Simulation summary

DD-r2SCANH predicts that orthorhombic C$_{2}$Cl$_{4}$N$_{3}$P (Cmcm) has a calculated smallest valence-to-conduction band gap at the same k-point of 6.933 eV.
HLE17 gives trigonal PdCsO$_{6}$Br (P312) a calculated smallest valence-to-conduction band gap at the same k-point of 1.782 eV.
rVV10 predicts that triclinic C$_{5}$H$_{4}$N$_{2}$O$_{3}$S$_{2}$ (P$\bar{1}$) (pressurized to 1.5 GPa) (remark: doubtful: the cell may not be fully relaxed) has a calculated smallest valence-to-conduction band gap at the same k-point of 2.175 eV.
HSE06+D3 predicts that monoclinic ordered Zr$_{0.5}$Ti$_{0.5}$S$_{2}$ (P2/m) (under biaxial strain of +1.5% in the (100) plane) has a calculated smallest valence-to-conduction band gap at the same k-point of 1.453 eV, a strain energy per atom of 4.386 meV atom⁻¹ and a half-trace of the in-plane stress tensor (compression negative) of 2.424 GPa.
HSE06+D3(BJ) gives monoclinic Se$_{2}$I (C2/m) a calculated smallest valence-to-conduction band gap at the same k-point of 1.439 eV.
PBE0 gives hexagonal AuYO$_{2}$ (P6$_{3}$/mmc) a calculated smallest valence-to-conduction band gap at the same k-point of 4.437 eV.
DFT-LDA predicts that trigonal silicon diselenide (P$\bar{3}$m1) has a calculated smallest valence-to-conduction band gap at the same k-point of 1.083 eV.
r2SCAN+D3(BJ) gives monoclinic C$_{4}$H$_{3}$Cl$_{2}$NS (P2$_{1}$/c) (pressurized to 3 GPa) a calculated smallest valence-to-conduction band gap at the same k-point of 3.029 eV.
hybrid DFT (HSE06) gives trigonal Sn$_{3}$Pb$_{3}$S$_{4}$Se$_{2}$ (P3m1) ([11$\bar{2}$0] axis strained uniaxially by -2%) (remark: doubtful: the cells may differ in a second way, such as a distortion that only some of them made, so their differences needn't come from the stated change) a calculated smallest valence-to-conduction band gap at the same k-point of 0.397 eV and a strain energy per atom of 0.466 meV atom⁻¹.
B1WC predicts that triclinic C$_{8}$H$_{9}$NOTe (P$\bar{1}$) (pressurized to 1.5 GPa) has a calculated smallest valence-to-conduction band gap at the same k-point of 3.458 eV.
DFT (r2SCAN) predicts that tetragonal RbIF (I4/mmm) (with the lattice vectors of CsIF) has a calculated smallest valence-to-conduction band gap at the same k-point of 1.979 eV.
hybrid DFT (HSE06) predicts that trigonal Zn$_{4}$Mg$_{4}$S$_{7}$Se (P3m1) (under biaxial strain of -3% in the (10$\bar{1}$0) plane) has a calculated smallest valence-to-conduction band gap at the same k-point of 3.100 eV, a strain energy per atom of 13.45 meV atom⁻¹ and a half-trace of the in-plane stress tensor (compression negative) of -3.341 GPa.